r²SCAN+rVV10 gives a free-standing (110) slab of monoclinic (P21/c) HfO₂ with 8 cation layers (bare 1×2 slab) (remark: the same calculation in HSE06 missed its lab check; the k-mesh can miss a band edge) an ionisation energy (from the bulk band edge, mean of both faces) of 6.19 eV.
one-shot HSE06 on r²SCAN+rVV10 orbitals and geometries predicts that a free-standing (110) slab of monoclinic (P21/c) ZrO₂ with 8 cation layers (1 H₂O adsorbed on each surface per 39 Å² cell) (remark: not checked against measurements; sensitive to the arrangement of H; the k-mesh can miss a band edge) has an ionisation energy (mean of both faces) of 7.58 eV, an electron affinity (mean of both faces) of 2.14 eV and a calculated band gap (counting any surface states) of 5.4 eV.
r²SCAN+rVV10 predicts that a free-standing (-111) slab of monoclinic (P21/c) Hf₀.₅Zr₀.₅O₂ with 3 cation layers (alternating Hf and Zr planes, 4 H₂O adsorbed per 44 Å² cell on each surface) (remark: not checked against measurements; some molecules are loosely bound and turn easily; sensitive to the arrangement of H; the k-mesh can miss a band edge) has an ionisation energy (mean of both faces) of 5.62 eV, an electron affinity (mean of both faces) of 1.10 eV and a calculated band gap (counting any surface states) of 4.5 eV.